First-principles data

Q: What does ωB97M-V/C-PCM//B3LYP-D4 give for rupture of the silicon–carbon bond of the low-k organosilicate model compound Si(OH)3-CH3 by the F⁻ anion in an aqueous medium (associative pathway, 6 additional explicit waters, etchant concentration 1 mol/L) (remark: this method missed its lab check)?
A: The Gibbs free energy of the reactant complex relative to the separated reactants at 25 °C is 4.2 kJ mol⁻¹, the Gibbs free energy of the first transition state (Si-F bond formation) relative to the separated reactants at 25 °C is 49.0 kJ mol⁻¹, the relative Gibbs energy of the intermediate adduct (25 °C, separated reactants taken as zero) is 39.7 kJ mol⁻¹, the ΔG_TS2 relative to the free reactants (Si-C breaking with H transfer, T = 25 °C) is 150.2 kJ mol⁻¹ and the ΔG(separated reactants → product complex) at 25 °C is -79.2 kJ mol⁻¹.